First-principles data

According to DFT (PBE), Li3TlTe3 (Pm-3m) has a bulk modulus B of 27 GPa.

According to PBE+D3(BJ), Hf₂ZrS₆ (R3̄, No. 148) (under biaxial strain of +2% in the (0001) plane) has a unit cell dimension a of 6.377 Å, a length of lattice vector c of 17.09 Å, a ρ of 5.303 g/cm^3, an average nearest-neighbor distance ⟨dNN⟩ of 2.553 Å, a minimum first-shell distance around Zr of 2.573 Å and a maximum first-shell bond length around zirconium of 2.573 Å.

At the r2SCAN+rVV10 level, ScGe₂SbTe₅ (P3m1, No. 156) shows a calculated bandgap of 0.41 eV.

According to DFT (PBE), a two-dimensional (2D) nanosheet of ordered Hf₀.₄Zr₀.₆S₂ (biaxially strained in plane by +2.4%) (remark: without LO-TO splitting) has a highest phonon wavenumber at q = 0 (without LO–TO splitting) of 318 cm⁻¹.

At the DFT (PBE) level, HfReS₂Se₂ (P6̄m2, No. 187) (under biaxial strain of +1.2% in the (0001) plane) shows a mean density of states in a window of roughly ±0.2 eV centred on EF of 0.406 states/eV per atom.

At the DFT (r2SCAN) level, Cs₂FBr (Fm3̄m, No. 225) (remark: doubtful: the cell is unstable against strain in DFT) shows an elastic constant C11 of 37.58 GPa, an elastic constant C12 of 8.53 GPa and an elastic constant C44 of -10.62 GPa.

At the WC level, PtSi (P213) shows a mean density of states in a window of roughly ±0.2 eV centred on EF of 0.239 states/eV per atom.

According to SevenNet-0 (machine-learned potential), lutetium scandium oxide (P3m1, No. 156) has an elastic constant C11 of 258.7 GPa, an elastic constant C12 of 169.2 GPa, an elastic constant C13 of 115.0 GPa, an elastic constant C33 of 169.2 GPa and an elastic constant C44 of 73.58 GPa.

At the PET-OMat-S+D3(BJ) (machine-learned potential) level, LiSbSe₂ (I4₁/amd, No. 141) (under biaxial strain of +0.75% in the (100) plane) shows a V/N of 22.2 Å3/atom.

Measurements on unstrained FeCoMnNi (fcc, Fm-3m) find a saturation moment per atom of 0.19 μB (as-cast, not at 0 K). At the DFT-LDA level, FeCoMnNi (Pmmm, No. 47) (+2% strain along the [100] axis, no transverse cell relaxation) shows a magnetic moment per atom of 1.02 μB/atom.

At the DFT (PBEsol) level, Cu₄ScGa₃O₈ (P3̄m1, No. 164) shows a V/N of 11.4 Å3/atom.

According to PBE+D3(BJ), ordered In₀.₅Ga₀.₅S (P6̄m2, No. 187) has a V/N of 23.6 Å3/atom.